Simulation summary

| Formula | Method | Remark | Result |
|---|---|---|---|
| Fm-3m ScSe(100) on Pm-3m VIr3(100) | r2SCAN+rVV10 | - | interface separation energy 3.25 J m-2; minimum distance across the interface d<sub>min</sub> 2.43 Å; contact potential V<sub>c</sub> -2.16 eV |
| P4/mmm PdHg(101) on R-3c InF3(01-12), fit 3 | r2SCAN+rVV10 | this method failed a lab check: work of separation | interface separation energy 0.408 J m-2 |
| Sr<sub>2</sub>Ta<sub>2</sub>O<sub>7</sub>(010) (Cmcm) on CuAlS<sub>2</sub>(101) (I-42d) | r2SCAN+rVV10 | - | interface separation energy 0.739 J m-2; minimum distance across the interface d<sub>min</sub> 1.80 Å; dipole-induced potential shift at the interface -1.27 eV |
| CuAlTe<sub>2</sub>(001) (I-42d) on CuI(100) (F-43m), lattice match 2 | r2SCAN+rVV10 | - | interface separation energy 1.21 J m-2; minimum distance across the interface d<sub>min</sub> 2.51 Å; dipole-induced potential shift at the interface -0.146 eV |
| NaCl(110) (Fm-3m) on Pb<sub>2</sub>ZrTiO<sub>6</sub>(110) (I4mm) [perovskite (100)] | r2SCAN+rVV10 | - | interface separation energy 0.793 J m-2; minimum distance across the interface d<sub>min</sub> 2.33 Å; dipole-induced potential shift at the interface 0.0981 eV |
| Ir(110) (Fm-3m) on AuSn<sub>4</sub>(110) (Ccce) | r2SCAN+rVV10 | - | interface separation energy 3.54 J m-2; minimum distance across the interface d<sub>min</sub> 2.60 Å; contact potential V<sub>c</sub> 0.945 eV |
| ZrO<sub>2</sub>(100) (P4<sub>2</sub>/nmc) on Zn<sub>2</sub>SnO<sub>4</sub>(100) (Imma) [spinel (110)] | r2SCAN+rVV10 | - | interface separation energy 2.15 J m-2; minimum distance across the interface d<sub>min</sub> 1.93 Å; dipole-induced potential shift at the interface -2.06 eV |
| P-6m2 NbN(10-10) on Pm-3m ScPt3(110), fit 2 | r2SCAN+rVV10 | - | interface separation energy 3.03 J m-2; minimum distance across the interface d<sub>min</sub> 2.02 Å; contact potential V<sub>c</sub> 0.765 eV |
| Fm-3m Ag(111) on R-3m PtCoO2(0001) | r2SCAN+rVV10 | - | interface separation energy 4.04 J m-2; minimum distance across the interface d<sub>min</sub> 2.82 Å; contact potential V<sub>c</sub> -0.676 eV |
| R-3c AlF3(01-12) on Pca21 HfO2(100) | r2SCAN+rVV10 | - | interface separation energy 1.72 J m-2; minimum distance across the interface d<sub>min</sub> 1.83 Å; dipole-induced potential shift at the interface 1.82 eV |
| Fm-3m Au(111) on Pnma YAlO3(100) | r2SCAN+rVV10 | this method failed a lab check: work of separation | interface separation energy 0.989 J m-2 |
| NbN(10-10) (P-6m2) on TiO<sub>2</sub>(100) (P4<sub>2</sub>/mnm) | r2SCAN+rVV10 | this method failed a lab check: work of separation | interface separation energy 1.37 J m-2 |